First-principles data

[DFT-LDA] tetragonal SrCu2In2 (I4/mmm): density of states within about 0.2 eV of the Fermi level = 0.486 states/eV per atom
[HSE06 hybrid DFT] tetragonal AuBiF4 (I4_1/amd): volume = 15.8 Å³/atom